DFT results

When an ultrathin sheet of orthorhombic copper germanate (1 ML) is calculated with r2SCAN+D3(BJ) (remark: not the ground state), the conduction band minimum below the vacuum level is 5.8 eV. When a neutral Ni vacancy in W3Ni2N (space group P4132) (24-atom cell, from the pure elements) is calculated with optPBE-vdW (remark: doubtful: it includes the strain energy of another functional's geometry), the E_form is 2.4 eV. When FeMnCaSi₂ (100) (space group I4̄m2) (d_slab = 3.8 Å) is calculated with hybrid DFT (HSE06) (remark: doubtful), the magnetic moment is 1.2 Bohr magnetons per atom. When rhombohedral trinickel disulfide (0001) (d_slab = 4.7 Å) is calculated with r2SCAN+rVV10, the work function φ is 5.4 eV. We ran DFT (PBEsol) on Hf₂S₃ (010) (space group C2/m) (d_slab = 10.6 Å) and found that its N(E) within ~0.2 eV of EF is 0.417 states/eV per atom. We ran mBEEF on aluminum at the platinum position in PtSrBa (space group F4̄3m) (substitution level 1/8) (remark: doubtful: it includes the strain energy of another functional's geometry) and found that its substitutional energy is 2.2 eV. When Mo₃VTa₂ (101) (space group P4/mmm) (d_slab = 6.0 Å) is calculated with HSEsol, the computed bandgap energy is 0.0 eV. When InAu₂ (101) (space group I4/mcm) (d_slab = 9.1 Å) is calculated with HSE12s, the computed bandgap energy is 0.0 eV.